Calculated properties

At the DFT (PBEsol) level, the SrCd2Sb2 (11-20) surface (No. 164) (film 7.1 angstroms in thickness) shows a mean nearest-neighbour distance of 2.922 Å, a film thickness (nucleus to nucleus) of 5.149 Å and a minimum nearest-neighbour distance of 2.824 Å.

According to DFT (PBE), a free-standing 2D crystal of Sc3BiSb4Se4Te8 has a mean nearest-neighbour distance of 2.871 Å, a z_max − z_min of the atomic positions of 7.184 Å, a unit cell dimension a of 8.336 Å, a b lattice parameter of 14.54 Å, an average distance from Bi to its 6 nearest neighbors of 3.115 Å and an average distance from Sc to its 6 nearest neighbors of 2.893 Å.

At the DFT (PBEsol) level, the Cd2PI (11-20) surface (No. 160) (film 8.7 angstroms in thickness) shows a mean nearest-neighbour distance of 2.558 Å, a film thickness (nucleus to nucleus) of 7.279 Å and a minimum nearest-neighbour distance of 2.422 Å.

At the r2SCAN meta-GGA level, the ZrTi4N5 (001) surface (No. 71) (film 7.6 angstroms in thickness) shows a mean nearest-neighbour distance of 2.024 Å, a film thickness (nucleus to nucleus) of 6.050 Å and a minimum nearest-neighbour distance of 1.979 Å.

At the DFT (PBEsol) level, the (001) surface of rock-salt BaSe (Fm-3m) (13.1 Å film) shows a mean nearest-neighbour distance of 3.230 Å, a film thickness (nucleus to nucleus) of 9.799 Å and a minimum nearest-neighbour distance of 3.212 Å.

According to rev-vdW-DF2, a free-standing 2D crystal of BN (No. 187) (3-layer) has a mean nearest-neighbour distance of 1.451 Å, a z_max − z_min of the atomic positions of 6.543 Å and an average interlayer distance d of 3.271 Å.

At the DFT (PBE) level, the (11-20) surface of TiAs (P63/mmc) (3.7 Å film) shows a mean nearest-neighbour distance of 2.509 Å, a film thickness (nucleus to nucleus) of 2.452 Å and a minimum nearest-neighbour distance of 2.509 Å.

According to r2SCAN meta-GGA, the (110) surface of Cs2MoTlF6 (Fm-3m) (13.5 Å film) has a mean nearest-neighbour distance of 2.288 Å, a film thickness (nucleus to nucleus) of 12.06 Å and a minimum nearest-neighbour distance of 2.018 Å.

According to DFT (PBEsol), a (0001) film of VSi2 (about 11 Å thick, with Nb for the outermost V) (remark: doubtful) has a mean nearest-neighbour distance of 2.499 Å, a z_max − z_min of the atomic positions of 8.600 Å and a nearest-neighbor distance between a substituted site and the rest of the film of 2.551 Å.

According to DFT (PBEsol), the rutile TiO2 (001) surface (film 8.8 angstroms in thickness) has a mean nearest-neighbour distance of 1.798 Å, a film thickness (nucleus to nucleus) of 7.568 Å and a minimum nearest-neighbour distance of 1.768 Å.

At the DFT (PBE) level, the YSc2N3 (010) surface (No. 12) (film 14.8 angstroms in thickness) shows a mean nearest-neighbour distance of 2.216 Å, a film thickness (nucleus to nucleus) of 13.21 Å and a minimum nearest-neighbour distance of 2.093 Å.

At the DFT (PBEsol) level, a (100) slab of ThAgPO (slab thickness of about 8 Å, indexed in the ordered cell, Th atoms nearest the surface replaced with Hf) shows a mean nearest-neighbour distance of 2.320 Å, a z_max − z_min of the atomic positions of 5.947 Å and a nearest-neighbor distance between a substituted site and the rest of the film of 1.916 Å.

At the DFT (PBE) level, the (001) surface of B20 NiSi (P213) (6.8 Å film) shows a mean nearest-neighbour distance of 2.325 Å, a film thickness (nucleus to nucleus) of 5.356 Å and a minimum nearest-neighbour distance of 2.293 Å.

According to DFT (PBEsol), the (010) surface of FeCoB2 (Pmc21) (7.8 Å film) has a mean nearest-neighbour distance of 1.912 Å, a film thickness (nucleus to nucleus) of 6.774 Å and a minimum nearest-neighbour distance of 1.700 Å.

At the DFT (PBE) level, the (11-20) surface of Mg2CdZnO4 (P3m1) (8.4 Å film) shows a mean nearest-neighbour distance of 1.977 Å, a film thickness (nucleus to nucleus) of 7.384 Å and a minimum nearest-neighbour distance of 1.874 Å.

According to DFT (PBE), the (010) surface of monoclinic HfO2 (P21/c) (10.4 Å film) has a mean nearest-neighbour distance of 2.038 Å, a film thickness (nucleus to nucleus) of 9.398 Å and a minimum nearest-neighbour distance of 1.921 Å.

According to DFT (PBEsol), the CoPtCu (11-20) surface (No. 156) (film 4.0 angstroms in thickness) has a mean nearest-neighbour distance of 2.415 Å, a film thickness (nucleus to nucleus) of 2.694 Å and a minimum nearest-neighbour distance of 2.160 Å.

According to DFT (PBE), the Y2OTe2 (11-20) surface (No. 187) (film 8.0 angstroms in thickness) has a mean nearest-neighbour distance of 2.633 Å, a film thickness (nucleus to nucleus) of 7.061 Å and a minimum nearest-neighbour distance of 2.032 Å.

At the DFT (PBE) level, a (001) film of TiC (about 9 Å thick, with Mo for the outermost Ti) shows a mean nearest-neighbour distance of 2.065 Å, a z_max − z_min of the atomic positions of 6.576 Å and a nearest-neighbor distance between a substituted site and the rest of the film of 1.977 Å.

At the DFT (PBE) level, the TiMo5 (100) surface (No. 10) (film 11.0 angstroms in thickness) shows a mean nearest-neighbour distance of 2.613 Å, a film thickness (nucleus to nucleus) of 9.617 Å and a minimum nearest-neighbour distance of 2.470 Å.

At the DFT (PBEsol) level, the IrCoCdSi (110) surface (No. 99) (film 6.0 angstroms in thickness) shows a mean nearest-neighbour distance of 2.452 Å, a film thickness (nucleus to nucleus) of 4.339 Å and a minimum nearest-neighbour distance of 2.234 Å.

At the DFT (PBEsol) level, the (100) surface of Sr2HfRuO6 (I4/m) (5.6 Å film) shows a mean nearest-neighbour distance of 2.027 Å, a film thickness (nucleus to nucleus) of 5.065 Å and a minimum nearest-neighbour distance of 1.811 Å.

According to DFT (PBEsol), a (001) slab of low cristobalite (SiO2) (film 5.3 angstroms in thickness) has a mean nearest-neighbour distance of 1.570 Å, a film thickness (nucleus to nucleus) of 3.695 Å and a minimum nearest-neighbour distance of 1.523 Å.

At the DFT (PBEsol) level, a free-standing 2D crystal of CdMnBr3Cl shows a mean nearest-neighbour distance of 2.628 Å, a z_max − z_min of the atomic positions of 3.135 Å, a unit cell dimension a of 3.829 Å, a b lattice parameter of 6.703 Å, an average distance from Cl to its 3 nearest neighbors of 2.582 Å and an average distance from Br to its 3 nearest neighbors of 2.715 Å.